Crystal  Space group  System  Method  Remark  Result
bare Ru(0001)  -  band of the antisymmetric stretch of H bonded to Ru and Si (mixed with the symmetric stretch of H bonded to Ru and Si; 2 modes per cell) at the reacting site after the step SiH3(NiPr2) → SiH3* + NiPr2*, 1.0 nm² cell  r²SCAN+rVV10  such values missed their lab check in r2SCAN+rVV10; the product may have lower forms  ν̃_harm of the band's lowest-wavenumber component 922 cm⁻¹; ω_harm (highest mode of the band) 938 cm⁻¹
wet-chemical step in which aqueous HF₂⁻ breaks the Si-Br bond on post-halogen-etch silicon (modeled as the cluster Si(SiH₃)₃-Br)  -  6 extra explicit H2O, [etchant] = 1 M, associative pathway  LC-ωPBE-D3(BJ)/SMD//B3LYP-D4  this method missed its lab check; no saddle was found, so a constrained structure stands in for it  free energy of the second transition state (Si–Br bond breaking) relative to the isolated reactants at 25 °C -6.7 kJ/mol
N vacancy plus H close to the interface between Si₃N₄ and a polar face of GaN  -  Ga-face (0001) GaN/a-Si₃N₄ interface 1, 1.5 Å into the Si₃N₄  HSE  one site in one model; the passivant doesn't stay bonded at the defect; the defect moves or rebonds away from this site; this method missed its lab check  thermodynamic charge-state transition energy (+2/0) from the valence band top of GaN 1.58 eV
one Sc_Si substitutional defect at 5.4 Å depth under the C49-TiSi₂(021) surface with Si termination  -  axes labelled so that a < c < b  RPBE on rescaled rev-vdW-DF2 geometries  the same calculation in rev-vdW-DF2 missed its lab check on pure metals; the real surface would probably be partly covered by its own adatoms  substitutional energy of Sc at the Si site (μ_Sc and μ_Si from the pure solids) 1.13 eV
cubic (zinc-blende) ZnS(110) with H₂S adsorbed two-thirds molecularly and one-third dissociatively as SH and H, at one molecule per surface Zn site  -  band of the S-H stretch of weakly hydrogen-bonded SH bonded to Si and Zn (one mode per cell) at the reacting site after the step S-H* + SiMe3(NMe2) → S-SiMe3* + HNMe2, 1.2 nm² per periodic cell  rev-vdW-DF2  the product may have lower forms  ν̃_harm 2477 cm⁻¹
bare α-Al2O3(0001)  -  surface Al atom (bonded to 3 O, and to Co of the adsorbate; 0.4 Å above the adsorbate-free surface's top heavy atom) beside the adsorbed product of the step CCTBA → CO* + C11H10Co2O5* (CCTBA dissociates at its Co-C bond), coverage 0.73 per nm²  r²SCAN+rVV10  the product may have lower forms  min. Al-O bond distance 1.72 Å; d_max(Al–O) 1.73 Å; Al(surface)-Co(adsorbate) bond distance 2.65 Å
protonolysis channel of the gas-phase Al(CH₃)₂Cl + CH₃CH(CH₃)OH reaction leading to Al(CH₃CH(CH₃)O)(CH₃)Cl + CH₄  -  -  transition-state theory with Eckart tunneling on PBE0-D3(BJ)//ωB97X-D3(BJ)  the same calculation in ωB97M-V missed its lab check on rates; overstated, as the saddle lies below the reactants  log10(k_∞/cm³ molecule⁻¹ s⁻¹) at 100 °C -11.3; log10(k_∞/cm³ molecule⁻¹ s⁻¹) at 200 °C -12.2; log10(k_∞/cm³ molecule⁻¹ s⁻¹) at 300 °C -12.8; log10(k_∞/cm³ molecule⁻¹ s⁻¹) at 400 °C -13.2
vacant oxygen site near the boundary between the Al₂O₃ overlayer and indium-terminated InP(001)  -  5.8 Å into the amorphous Al2O3 from interface 2, the lower cation-terminated (001) face of InP against Al2O3, at a site bonded to 3 Al  HISS  one site in one model; shallow levels aren't counted; a nearby site is lower; a lower state of another sort isn't counted; a lower structure may be missing  charge state with minimum formation energy at the InP VBM 2 e; most stable defect charge when the Fermi energy is at the bottom of the InP conduction band 0.00 e
zinc-blende GaP  F-43m  Ca incorporated on the Ga sublattice, each chemical potential set to the energy per atom of the pure element  r²SCAN with HSE06 band edges  not checked against measurements  formation energy with the Fermi level at midgap 0.63 eV; energetically most favorable charge state, Fermi level halfway between VBM and CBM -1 e
Ni interstitial in a-ZrO₂  -  charge state q = 0, lowest-energy site per supercell, averaged over supercells  r²SCAN  a learned potential made the glass  net atomic charge of Ni from Bader analysis 0.24 e; N↑ − N↓ 0.0 Bohr magnetons
amorphous In-Ga-Zn oxide (In:Ga:Zn = 2:3:1)  -  O atom (bonded to 1 In, 1 Ga and 1 Zn; 2.43 Å from the defect) at an O vacancy (charge +2; the missing O was bonded to 1 In, 1 Ga and 1 Zn; nearest metals Zn at 1.7 Å, Ga at 1.9 Å, In at 2.3 Å, Ga at 3.5 Å and Ga at 3.8 Å)  HSE06 on r²SCAN geometries  such values missed their lab check; a learned potential made the glass  ¹⁷O quadrupole coupling C_Q (eQV_zz/h) 4.36 MHz
transition state for diffusion of O into the Si-terminated MnP-type RhSi(011) surface  -  axes b < a < c, the most weakly bound atom of an adsorbed layer of 5.1 O atoms/nm² (4 per cell), with the others left on the surface, between its most stable site on the surface and that up to 2.15 Å deep  rev-vdW-DF2  the saddle leads to a state with a displaced host atom  smaller of the two oxygen normal-mode frequencies transverse to the reaction path with the host immobilized 459 cm⁻¹; upper transverse-mode frequency of oxygen in the rigid-lattice approximation 726 cm⁻¹
pre-reaction complex of the gas-phase ligand exchange Ni(CH₂CHCH₂)₂ + Ga(CH₃)₃ → Ni(CH₂CHCH₂)(CH₃) + Ga(CH₂CHCH₂)(CH₃)₂  -  S = 0  ωB97X-D3(BJ)  -  entropy change from the isolated reactants at 298 K and 1 bar -177.9 J/(mol K); additional inter-reactant Ni–Ga bond distance 2.85 Å; Mayer bond order of the additional Ni–Ga bond between the two reactants 0.12; Hirshfeld fragment charge (first reactant) 0.11 e
wurtzite InN  P63mc  As on N's site, neutral, 1e20 defects/cm³  r²SCAN + T-matrix and Boltzmann transport  this method missed its lab check  average rate of phonon scattering by defects at 0.5 THz from bond-stiffness changes alone 0.013 ns⁻¹; average rate of phonon scattering by defects at 1 THz from bond-stiffness changes alone 0.33 ns⁻¹; average rate of phonon scattering by defects at 1.5 THz from bond-stiffness changes alone 3.7 ns⁻¹; average rate of phonon scattering by defects at 2 THz from bond-stiffness changes alone 50 ns⁻¹; average rate of phonon scattering by defects at 3 THz from bond-stiffness changes alone 53 ns⁻¹; average rate of phonon scattering by defects at 4 THz from bond-stiffness changes alone 42 ns⁻¹
h-BN  -  Be incorporated on the B sublattice adjacent to a B-on-N antisite defect, at the measured lattice, charge 0, spin 1/2, about Cs symmetry, nucleus: N with 3 B at 1.41 to 1.46 Å, 2.66 Å from the atom with the most spin, mean of 2 alike  HSE  the sign means little, as η is near 1  ¹⁴N nuclear quadrupole coupling constant -0.53 MHz; EFG asymmetry (V_xx − V_yy)/V_zz 0.98
monoclinic P21/c HfO₂ doped with 6.25% Ti on the cation sites  -  coherent with the (001) plane of the polar phase at +1% biaxial strain, in its own most stable orientation, one SQS supercell (Hf₃₀Ti₂O₆₄)  r²SCAN  not checked against measurements  total energy relative to the ferroelectric orthorhombic (Pca2_1) film -54.0 meV per formula unit